{"compound": "MgZnSe2", "space_group": "P3m1", "system": "(11-20) surface, 8.3 Å film", "method": "PBE0@PBE", "ionization energy [eV]": 7.11}
{"compound": "(101̄0)-oriented InSc₂N₃ surface", "space_group": "P3̄m1, No. 164", "system": "8.4 Å slab", "method": "DFT (LDA)", "electron affinity (EA) [eV]": 3.82}
{"compound": "CaF2-type cobalt disilicide", "system": "substitutional Ni impurity at the Co site, 1 out of 8", "method": "DFT (PBEsol)", "lattice parameter a [Å]": 5.315, "mean dopant–neighbour distance over the 8 closest atoms [Å]": 2.326, "change in cell volume per atom [%]": 0.478}
{"compound": "PbFe2S3", "space_group": "Cmcm", "method": "DFT (PBEsol)", "magnetic moment per atom [μB/atom]": 0.30}
{"compound": "tin disulfide (SnS₂)", "space_group": "Fdd2, No. 43", "method": "DFT (LDA)", "remark": "doubtful: it relaxed to a cell whose proportions differ from the given one's by over 8%", "electron band mass [m0]": 0.23}
{"compound": "(101̄0)-oriented hcp hafnium surface", "space_group": "P6₃/mmc, No. 194", "system": "21.9 Å slab", "method": "WC", "DOS near EF (about ±0.2 eV) [states/eV per atom]": 1.036}
{"compound": "ordered Al₀.₅Ga₀.₅P", "space_group": "P4̄m2, No. 115", "system": "neutral P antisite on the Ga site, 32-atom cell, μi = μi(pure element)", "method": "PET-MAD-S 1.6 (machine-learned potential)", "E_f [eV]": 2.43}
{"compound": "NbCrN", "space_group": "P4/nmm, No. 129", "system": "substitutional Cu impurity at the Cr site, biaxial ε∥ = -1.2% on (001), 25% Cu", "method": "DFT (LDA)", "DOS near EF (about ±0.4 eV) [states/eV per atom]": 0.474}